ThOHCl [R-3m], sheet, 2 layers / DFT (LDA) / VBM depth below vacuum: 7.9 eV